{"formula": "Magnéli phase tetravanadium heptoxide", "case": "neutral vanadium-site vacancy", "xc": "r²SCAN+U", "change in total supercell magnetisation on introducing a vacancy [μ_B]": -5}
{"formula": "rhombohedral CaSb2Te4", "sg": "R-3m, rhombohedral", "case": "neutral antimony-site vacancy", "xc": "r²SCAN+rVV10", "change in total supercell magnetisation on introducing a vacancy [μ_B]": 0.00}
{"formula": "orthorhombic La3RhSb", "sg": "Pnma, orthorhombic", "case": "neutral antimony-site vacancy", "xc": "r²SCAN+rVV10", "change in total supercell magnetisation on introducing a vacancy [μ_B]": 0.00}
{"formula": "orthorhombic Sr2PdSn6", "sg": "Cmce, orthorhombic", "case": "neutral strontium-site vacancy", "xc": "DFT (r2SCAN)", "change in total supercell magnetisation on introducing a vacancy [μ_B]": 0.00}
{"formula": "monoclinic InTe2Se", "sg": "P21/m, monoclinic", "case": "neutral indium-site vacancy", "xc": "r²SCAN+rVV10", "change in total supercell magnetisation on introducing a vacancy [μ_B]": 0.00}
{"formula": "triclinic Zn7Mo6O24", "sg": "P-1, triclinic", "case": "neutral zinc-site vacancy", "xc": "r²SCANh", "change in total supercell magnetisation on introducing a vacancy [μ_B]": 0.00}
{"formula": "tetragonal Ag2BeSiSe4", "sg": "I-4, tetragonal", "case": "neutral selenium-site vacancy", "xc": "DFT (r2SCAN)", "change in total supercell magnetisation on introducing a vacancy [μ_B]": 0.00}
{"formula": "NbNiGe", "sg": "Pnma", "case": "neutral Nb vacancy", "xc": "DFT (r2SCAN)", "change in total supercell magnetisation on introducing a vacancy [μ_B]": 0.00}
{"formula": "tetragonal lead monoxide", "sg": "P4/nmm, tetragonal", "case": "neutral oxygen-site vacancy", "xc": "DFT (r2SCAN)", "change in total supercell magnetisation on introducing a vacancy [μ_B]": 0.00}
{"formula": "rhombohedral CdSn2As2", "sg": "R-3m, rhombohedral", "case": "neutral cadmium-site vacancy", "xc": "r²SCAN+rVV10", "change in total supercell magnetisation on introducing a vacancy [μ_B]": 0.00}
{"formula": "orthorhombic Pd5Ga2", "sg": "Pnma, orthorhombic", "case": "neutral palladium-site vacancy", "xc": "DFT (r2SCAN)", "change in total supercell magnetisation on introducing a vacancy [μ_B]": 0.00}
{"formula": "rhombohedral Zn3Al2S6", "sg": "R3, rhombohedral", "case": "neutral sulfur-site vacancy", "xc": "DFT (r2SCAN)", "change in total supercell magnetisation on introducing a vacancy [μ_B]": 0.00}
{"formula": "rhombohedral V3MoO6", "sg": "R3, rhombohedral", "case": "neutral vanadium-site vacancy", "xc": "r²SCAN+U", "change in total supercell magnetisation on introducing a vacancy [μ_B]": 1}
{"formula": "rhombohedral SrNi4O8", "sg": "R-3m, rhombohedral", "case": "neutral nickel-site vacancy", "xc": "DFT (r2SCAN)", "change in total supercell magnetisation on introducing a vacancy [μ_B]": 0.00}
{"formula": "orthorhombic Cd2ZnSe2S", "sg": "Cmc21, orthorhombic", "case": "neutral zinc-site vacancy", "xc": "r²SCAN+rVV10", "change in total supercell magnetisation on introducing a vacancy [μ_B]": 0.00}
{"formula": "rhombohedral iridium trioxide", "sg": "R-3c, rhombohedral", "case": "neutral oxygen-site vacancy", "xc": "DFT (r2SCAN)", "change in total supercell magnetisation on introducing a vacancy [μ_B]": 0.00}